First-principles data

| formula | system | functional | hole mass (harmonic mean over directions) [m_e] | energy relative to the unstrained cell [meV/atom] | uniaxial stress, positive in tension [GPa] |
|---|---|---|---|---|---|
| lanarkite-type MoPb2O5 | uniaxially strained by +2% along [010], zero transverse strain | r²SCAN | 2.320 | 1.234 | 1.464 |